Computed values

| Crystal | Symmetry | Theory | Directionally averaged hole effective mass (harmonic mean) [m₀] |
|---|---|---|---|
| YSc2InN4 | R3m | DFT (r2SCAN) | 0.425 |